Computed values

## intermediate formed when CH4 oxidatively adds to Mo(C6H6)(CO)2 in the gas phase to afford MoH(C6H6)(CH3)(CO)2, singlet state, off-pathway, with both old and new bonds present
ωB97X-D3(BJ) results
S − ΣS(free reactants) at 298 K, 1 bar: -117.3 J/(mol K)
Hirshfeld group charge Q of the atoms originating from the first reactant: -0.05 e

## product complex for the gas-phase protonolysis reaction PtF6 + HBr → PtBrF5 + HF, triplet state
ωB97X-D3(BJ) results
S − ΣS(free reactants) at 298 K, 1 bar: -106.1 J/(mol K)
r(F-Br) for the shorter additional inter-reactant bond: 2.46 Å
Mayer bond order of the shorter additional F-Br bond between the two reactants: 0.22
F···Br separation in the longer of the additional bonds joining the reactants: 4.35 Å
Mayer bond order of the longer additional F-Br bond between the two reactants: 0.13
additional inter-reactant F–H bond distance: 1.52 Å

## an intermediate of the gas-phase ligand exchange IrCl3 + SiH(CH3)3 → IrHCl2 + SiCl(CH3)3, triplet, whose only reacting bonds are the old Ir-Cl and the new Ir-H
ωB97X-D3(BJ) results
S − ΣS(free reactants) at 298 K, 1 bar: -165.0 J/(mol K)
additional inter-reactant Ir–Si bond distance: 2.44 Å
order of the additional iridium-silicon bond between the two reacting species from Mayer analysis: 0.72
Hirshfeld group charge Q of the atoms originating from the first reactant: -0.21 e
fragment spin population of reactant 1: 1.96

## precursor complex for the gas-phase SiH2Cl2 + GeH2 → GeH2ClSiH2Cl insertion, singlet state
ωB97X-D3(BJ) results
S − ΣS(free reactants) at 298 K, 1 bar: -135.4 J/(mol K)
Hirshfeld group charge Q of the atoms originating from the first reactant: 0.12 e

## intermediate of the gas-phase ligand exchange Sc(Me-amd)Cp2 + AlCl3 → ScCp2Cl + Al(Me-amd)Cl2, singlet, with both the old and the new bonds; Me-amd: N,N'-dimethylacetamidinate
ωB97X-D3(BJ) results
S − ΣS(free reactants) at 298 K, 1 bar: -223.4 J/(mol K)
Hirshfeld group charge Q of the atoms originating from the first reactant: 0.18 e

## precursor complex for the gas-phase Nb(CH3)3Cl2 + SiF2 → Nb(SiF2CH3)(CH3)2Cl2 insertion, singlet state
ωB97X-D3(BJ) results
S − ΣS(free reactants) at 298 K, 1 bar: -150.0 J/(mol K)
additional inter-reactant Cl–Si bond distance: 2.77 Å
order of the additional chlorine-silicon bond between the two reacting species from Mayer analysis: 0.24
Hirshfeld group charge Q of the atoms originating from the first reactant: 0.10 e

## the product complex of the gas-phase ligand exchange RuOF4 + Al(CH3)2Cl → RuOClF3 + Al(CH3)2F, singlet
ωB97X-D3(BJ) results
S − ΣS(free reactants) at 298 K, 1 bar: -179.7 J/(mol K)
additional inter-reactant F–Al bond distance: 1.85 Å
order of the additional fluorine-aluminum bond between the two reacting species from Mayer analysis: 0.50
additional inter-reactant O–Cl bond distance: 3.03 Å
order of the additional oxygen-chlorine bond between the two reacting species from Mayer analysis: 0.15
Hirshfeld group charge Q of the atoms originating from the first reactant: -0.05 e

## the product complex of the gas-phase protolysis TaH2Cp2I + HI → TaHCp2I2 + H2, singlet
ωB97X-D3(BJ) results
S − ΣS(free reactants) at 298 K, 1 bar: -102.1 J/(mol K)
Hirshfeld group charge Q of the atoms originating from the first reactant: 0.26 e

## reactant complex of the gas-phase ligand exchange Ti(N(CH3)2)2Cl2 + AlH3 → TiH(N(CH3)2)2Cl + AlH2Cl, singlet state
ωB97X-D3(BJ) results
S − ΣS(free reactants) at 298 K, 1 bar: -179.6 J/(mol K)
additional inter-reactant Ti–Al bond distance: 2.81 Å
order of the additional titanium-aluminum bond between the two reacting species from Mayer analysis: 0.23
additional inter-reactant N–Al bond distance: 1.93 Å
order of the additional nitrogen-aluminum bond between the two reacting species from Mayer analysis: 0.65
Hirshfeld group charge Q of the atoms originating from the first reactant: 0.11 e

## intermediate in the gas-phase ligand-exchange reaction SnCl2 + AlH(CH3)2 → SnHCl + Al(CH3)2Cl, singlet, with both the reactant and the product bonds
ωB97X-D3(BJ) results
S − ΣS(free reactants) at 298 K, 1 bar: -170.8 J/(mol K)
additional inter-reactant Sn–Al bond distance: 3.11 Å
order of the additional tin-aluminum bond between the two reacting species from Mayer analysis: 0.18
Hirshfeld group charge Q of the atoms originating from the first reactant: 0.04 e

## product complex for the gas-phase abstraction reaction Hf(CH3O)4 + OH → Hf(CH3O)3(HCHO) + H2O, spin-1/2 state
ωB97X-D3(BJ) results
S − ΣS(free reactants) at 298 K, 1 bar: -134.3 J/(mol K)
additional inter-reactant Hf–O bond distance: 2.39 Å
order of the additional hafnium-oxygen bond between the two reacting species from Mayer analysis: 0.33
Hirshfeld group charge Q of the atoms originating from the first reactant: 0.03 e
fragment spin population of reactant 1: 0.97

## an intermediate of the gas-phase ligand exchange Ni(EtCp)2 + Al(CH3)3 → Ni(EtCp)(CH3) + Al(EtCp)(CH3)2, triplet, with both the old and the new bonds
ωB97X-D3(BJ) results
S − ΣS(free reactants) at 298 K, 1 bar: -200.7 J/(mol K)
additional inter-reactant Ni–Al bond distance: 2.75 Å
order of the additional nickel-aluminum bond between the two reacting species from Mayer analysis: 0.15
Hirshfeld group charge Q of the atoms originating from the first reactant: 0.17 e
fragment spin population of reactant 1: 1.93

## reactant complex of the gas-phase protolysis Ta((CH3)3CN)(N(CH3)2)3 + H2O2 → Ta((CH3)3CN)(N(CH3)2)2(OOH) + HN(CH3)2, singlet state
ωB97X-D3(BJ) results
S − ΣS(free reactants) at 298 K, 1 bar: -171.8 J/(mol K)
Hirshfeld group charge Q of the atoms originating from the first reactant: -0.01 e

## the reactant complex of the gas-phase protolysis WCl5 + CH3CH2OH → W(CH3CH2O)Cl4 + HCl, doublet
ωB97X-D3(BJ) results
S − ΣS(free reactants) at 298 K, 1 bar: -156.8 J/(mol K)
Hirshfeld group charge Q of the atoms originating from the first reactant: -0.26 e
fragment spin population of reactant 1: 0.98

## reactant complex of the gas-phase abstraction Ni(tmeda)Cl2 + F → Ni(CH3N(CH2)CH2CH2N(CH3)CH3)Cl2 + HF, doublet; tmeda: tetramethylethylenediamine
ωB97X-D3(BJ) results
remark: spin-contaminated
S − ΣS(free reactants) at 298 K, 1 bar: -153.6 J/(mol K)
additional inter-reactant Ni–F bond distance: 1.81 Å
order of the additional nickel-fluorine bond between the two reacting species from Mayer analysis: 0.68
Hirshfeld group charge Q of the atoms originating from the first reactant: 0.30 e
fragment spin population of reactant 1: 0.99

## the reactant complex of the gas-phase oxidative addition RhCp + HBr → RhHCpBr, triplet
ωB97X-D3(BJ) results
S − ΣS(free reactants) at 298 K, 1 bar: -110.6 J/(mol K)
Hirshfeld group charge Q of the atoms originating from the first reactant: -0.16 e
fragment spin population of reactant 1: 1.93